Computed values

When a sheet of ZrS3 is calculated with r2SCAN+D3(BJ)-ATM, the ionization potential is 6.3 eV.

We ran PBE on the Br$_{4}$ClCs$_{5}$ (100) surface [No. 87] (11.3 Å film) and found that its ionization potential is 5.2 eV.

We ran PBEsol on the Al$_{4}$GeO$_{8}$ (001) surface [No. 12] (22.7 Å film) and found that its ionization potential is 6.7 eV.

When the orthorhombic Bi$_{2}$Se$_{3}$ (100) surface (11.7 Å film) is calculated with PBE+D3(BJ), the ionization potential is 5.4 eV.

When the monoclinic AlGaO$_{3}$ (100) surface [No. 12] (11.5 Å film) is calculated with RPBE, the ionization potential is 6.6 eV.

We ran PBE on the O$_{4}$SiSn (100) surface [No. 113] (9.1 Å film) and found that its ionization potential is 7.4 eV.

When the chalcopyrite As$_{2}$CdGe (110) surface (4.2 Å film) is calculated with r2SCAN, the ionization potential is 5.5 eV.

We ran LDA on the Ge$_{3}$Si (10$\bar{1}$0) surface [No. 186] (6.8 Å film, hydrogen-capped) and found that its ionization potential is 4.7 eV.

When the (11-20) surface of Cd3Zn2S3Se2 [R3m] (4.0 Å film) is calculated with r2SCAN+D3(BJ), the ionization potential is 6.2 eV.

When a (010) film of Ta2O5 (about 13 Å thick) is calculated with PBE, the ionization potential is 5.6 eV.

When a 2D sheet of AgBiP$_{2}$Se$_{6}$ [No. 148] (3 layers) is calculated with HSE06@PBE (remark: doubtful), the ionization potential is 6.0 eV.

When a sheet of SnPtS4 [P2/m] (3 layers) is calculated with LDA, the ionization potential is 6.0 eV.

We ran HSE06 on a 2D sheet of BN [No. 42] (1 layer) and found that its ionization potential is 6.6 eV.

When the (110) surface of zinc-blende MgSe [F-43m] (12.6 Å film) is calculated with rSCAN, the ionization potential is 6.5 eV.

When a 2D sheet of Bi$_{2}$SSb$_{2}$SeTe$_{4}$ is calculated with PBE (remark: doubtful), the ionization potential is 5.7 eV.

We ran PW91 on a 2D sheet of Bi$_{2}$OSe$_{2}$ and found that its ionization potential is 5.4 eV.